{"formula": "NaBa3Sc2InAs2O5", "sg": "I-4m2", "xc": "DFT (r2SCAN)", "shear modulus [GPa]": 49, "elastic modulus (E) [GPa]": 120}
{"formula": "AgTiVO5", "sg": "C2/m", "xc": "DFT (r2SCAN)", "formation enthalpy [eV per atom]": -2.4}
{"formula": "CoRh2Si2", "sg": "P-3m1", "xc": "DFT (r2SCAN)", "volume per atom [A^3/atom]": 13}
{"formula": "AlMo2N5", "sg": "P-1", "xc": "DFT (r2SCAN)", "formation enthalpy [eV per atom]": -0.6}
{"formula": "Co5Al2Te3", "sg": "P-3m1", "xc": "r²SCAN+rVV10", "remark": "the magnetic order is undecided", "magnetization M [μB/atom]": 1.0}
{"formula": "YRu3P4", "sg": "P21/m", "xc": "r²SCAN+rVV10", "ρ [g cm⁻³]": 7.06, "decomposition energy ΔEd (compound minus competing phases) [meV per atom]": 67, "atomization energy per atom [eV per atom]": 5.74, "total DOS at the Fermi energy [per eV per atom]": 0.28}
{"formula": "bismuth ferrite (BiFeO3)", "sg": "P63cm", "case": "(11-20)-oriented surface", "xc": "r²SCAN+rVV10", "surface formation energy [J/m²]": 0.6}
{"formula": "NiAlO2", "sg": "C2/m", "case": "double counting: following, bands: pbesol, kelvin: 600", "xc": "PBEsol+DMFT at 600 K, paramagnetic", "calculated paramagnetic-phase band gap from dynamical mean-field theory [eV]": 1.3, "largest dynamically screened local magnetic moment along a single axis in the paramagnetic phase (DMFT) [μB]": 0.99, "largest equal-time local moment ⟨m_z²⟩^(1/2) from dynamical mean-field theory (DMFT) [μB]": 1.11}
{"formula": "MgCoGe", "sg": "P4/nmm", "xc": "DFT (r2SCAN)", "formation enthalpy [eV per atom]": -0.2}
{"formula": "Tl2NiGeO5", "sg": "P21/m", "xc": "r²SCAN+U", "formation enthalpy [eV per atom]": -1.3}
{"formula": "Sr2ZnAsN", "sg": "P21/m", "xc": "the RPA on formation and cohesion (on r²SCAN's orbitals)", "remark": "from grey As", "ACFDT-RPA formation energy [eV per atom]": -0.95}
{"formula": "Na2NiSc2O5", "sg": "R3m", "xc": "DFT (r2SCAN)", "volume per atom [A^3/atom]": 11}
{"formula": "TiWO4", "sg": "P-1", "case": "no spin", "xc": "DFT (r2SCAN)", "formation enthalpy [eV per atom]": -2.7}
{"formula": "TiIn2Sn", "sg": "P2/m", "xc": "DFT (r2SCAN)", "atomization energy per atom [eV per atom]": 3.38, "total DOS at the Fermi energy [per eV per atom]": 0.42}
{"formula": "Nb2SeO6", "sg": "P1", "xc": "r²SCAN+rVV10", "volume per atom [A^3/atom]": 14}
{"formula": "Hf2ON2", "sg": "C2/m", "xc": "hybrid DFT (HSE06)", "calculated minimum direct energy gap [eV]": 3.66, "ρ [g cm⁻³]": 9.67, "decomposition energy ΔEd (compound minus competing phases) [meV per atom]": 179}
{"formula": "Ba5SrAuScHf2Ti2O18", "sg": "Cm", "xc": "DFT (r2SCAN)", "magnetization M [μB/atom]": 0.0}
{"formula": "FeTiSnO6", "sg": "P-421m", "xc": "r²SCAN+U+rVV10", "formation enthalpy [eV per atom]": -2.2}
{"formula": "Ca2Lu3Co5C5", "sg": "P42", "case": "double counting: fixed, bands: r2scan, kelvin: 600", "xc": "r²SCAN+DMFT at 600 K with a fixed double counting", "percentage of magnetic-ion-derived states at the poorer edge of the DMFT gap Eg, reported as 0 if Eg is zero or set by a wide band [%]": 0.00}
{"formula": "Bi2S3", "sg": "R-3m", "xc": "G₀W₀@r²SCAN (with r²SCAN's spin-orbit coupling added)", "calculated minimum direct band gap (G0W0+SOC) [eV]": 0.66, "lowest direct bandgap relative to the fundamental bandgap (one-shot GW with spin-orbit interaction) [eV]": 0.00}
{"formula": "Rh5As2", "sg": "Cmcm", "xc": "r²SCAN+rVV10", "calculated band-gap energy [eV]": 0.0}
{"formula": "Sr15Ni5O24", "sg": "Pmmm", "xc": "DFT (r2SCAN)", "ρ [g cm⁻³]": 5.36, "decomposition energy ΔEd (compound minus competing phases) [meV per atom]": 28, "atomization energy per atom [eV per atom]": 5.10, "total DOS at the Fermi energy [per eV per atom]": 0.12}
{"formula": "Ca3RuO5", "sg": "P21/c", "xc": "DFT (r2SCAN)", "magnetisation μ0M [T]": 0.00, "energy change from FM to the most stable non-FM ordering [meV per magnetic atom]": -2}
{"formula": "Nb2SiO5", "sg": "P63/mmc", "xc": "DFT (r2SCAN)", "calculated band-gap energy [eV]": 0.0}